Computed values

[r²SCAN] CaMg3C8 [Immm]: mean distance from Ca to its 2 nearest neighbours = 2.382 Å